Formula, Method, Difference between the lowest direct and fundamental band gaps (E_dir − Eg) in DD-r2SCANH [eV]
thortveitite (scandium disilicate), DD-r²SCANH, 0.20